{"formula": "Fe4HfGe2", "sg": "P4_2/mnm, no. 136", "xc": "r2SCAN meta-GGA", "magnetic moment per atom [μB/atom]": 1.37}
{"formula": "Tc4Li2O9", "sg": "C2/c, no. 15", "xc": "r2SCAN meta-GGA", "V/N [A^3/atom]": 10.2}
{"formula": "Hf5B2", "sg": "C2/c, no. 15", "xc": "r2SCAN meta-GGA", "magnetic moment per atom [μB/atom]": 0.00}
{"formula": "BaGeP3", "sg": "Cmcm, no. 63", "xc": "r2SCAN meta-GGA", "formation enthalpy [eV/atom]": -0.56}